optB88-vdW//rev-vdW-DF2 gives H transfer from adsorbed CH3CH to the Mo/Si-terminated tetragonal MoSi2(110) surface to give CH3C* and H* (remark: not checked against measurements) a reaction energy relative to isolated adsorbed species, without coadsorbate interactions of -0.49 eV.